DFT results

We ran PBEsol on Si: the Si(001) surface with 1 Sb, 1 Si and 3 H added, structure b7fb82 and found that its energy change from the start is -0.27 eV.
We ran PBEsol on HfO2: polar orthorhombic HfO2 with 1 H added, in charge state +1, structure 66aced and found that its energy change from the start is -0.85 eV.